DFT results

| Formula | Space group | Case | Theory | Remark | Result |
|---|---|---|---|---|---|
| amorphous phase of In-Ga-Zn-O with 4:1:1 cation stoichiometry | - | In atom (with a share of the trapped electrons; neighbours O at 2.17, 2.19, 2.19 and 2.27 Å; nearest metal In at 2.99 Å; 1.89 Å from the defect) at an O vacancy with one H 2.9 Å away (charge -1; as H on metal; the missing O was bonded to 3 In and 1 Zn; the metals nearest to the vacant site are In at 1.9 Å, In at 2.1 Å, Zn at 2.2 Å, In at 2.2 Å and In at 3.6 Å) | r2SCAN ΔSCF | not checked against measurements; a learned potential made the glass; it may ionize in a larger cell; metals trap two of the electrons, and in HSE06 such forms are almost never as stable as charge +1; without the cell's charged background, about 0.2 eV higher per unit of positive charge | In 3d binding energy relative to the average for indium in the defect-free film -0.58 eV |
| beta-Ga2O3 | C2/m | As on Ga's site, charge +1, spin 1/2, on the Ga site with 4 O at a mean 1.84 Å, about Cs symmetry, nucleus: O with 1 As at 1.80 Å and 2 Ga at 1.96 Å, 1.8 Å from the atom with the most spin | HSE06 | this charge is never the stable one; the sign means little, as η is near 1 | CQ(¹⁷O) 6.16 MHz; EFG asymmetry parameter η 0.95 |